hybrid DFT (HSE06) gives the (010) surface plane of BaCd₂Cs₂O₄ in C2/m (5.9 Å film) a theoretical band gap of 2.83 eV.
r2SCAN+rVV10 predicts that a chlorine atom occupying a tellurium lattice site (Cl_Te) in stannite Cu₂HgSiTe₄ (1 in 16) has a substitution energy of 0.22 eV.
DFT (LDA) gives a (100)-oriented slab of NNiSiY (about 7 Å thick (on the ordered crystal's own axes), with Cu for the outermost Ni) a density of states within about 0.2 eV of the Fermi level of 0.502 states/eV per atom and a largest spin moment on one atom of 0.000 μB.
DFT (LDA) predicts that As substituting for Si in MgCu2SiS4 in Pmn21 (1 in 4) (remark: doubtful: it includes the strain energy of another functional's geometry) has a substitution energy of 2.66 eV.